Computed values

A surface F atom (bonded to Hf; 0.5 Å below the adsorbate-free surface's top heavy atom) beside intact adsorbed HCOOH on fluorinated (-111) facet of m-HfO2 (θ_F = 18.3 nm⁻²) (adsorption density 0.76 nm⁻²) was studied in PBEsol ΔSCF on r2SCAN+rVV10 geometries (remark: its lab check passed, but had no case like this; the surface is metastable, as it has a lower form; a bond of the surface opens), where its E_B(F 1s) (adsorbate-free surface E_vac = 0, calibrated to one experimental line) equals 691.06 eV.
Within PBEsol ΔSCF on r2SCAN+rVV10 geometries, a surface F atom (bonded to Al of the adsorbate; 1.0 Å below the adsorbate-free surface's top heavy atom) beside reacted AlMe3 (split into C2H6AlF (with F from the slab, on F) and CH3 (on Si)) on F/Si(100)-(2×1) (1 ML, one F per dimer atom) (adsorption density 0.85 nm⁻²) (remark: its lab check passed, but had no case like this; other products may be lower) is found to have an E_B(F 1s) (adsorbate-free surface E_vac = 0, calibrated to one experimental line) of 690.58 eV.
An F atom (in C4F6; bonded to C; F-C 1.34 Å; one of 2 alike) of reacted octafluorocyclobutane (split into C4F6 (on Ta) and 2 × F (on Ta)) on clean (100) facet of the cubic polymorph of TaN (distorted structure) (adsorption density 0.65 nm⁻²) was studied in RPBE ΔSCF on r2SCAN+rVV10 geometries (remark: its lab check passed, but had no case like this; the thin slab distorts; the surface is metastable, as it has a lower form; the slab is probably too thin, so it may be 0.4 eV off; other products may be lower), where its F 1s binding energy (referenced to the Fermi level, calibrated to one measured line) equals 688.63 eV.
An F atom (bonded to Cl; one of 2 alike) of intact adsorbed ClF3 on amorphous Al2O3 with 7.2 OH groups/nm² (adsorption density 0.90 nm⁻²) was studied in r2SCAN ΔSCF on r2SCAN+rVV10 geometries (remark: its lab check passed, but had no case like this; one small patch, and a learned potential made the glass; the surface is metastable, as it has a lower form; at best metastable, as a reacted form is lower; less sure, as electrons probably drifted into a level that the hole pulls down), where its E_B(F 1s) (adsorbate-free surface E_vac = 0, calibrated to one experimental line) equals 690.78 eV.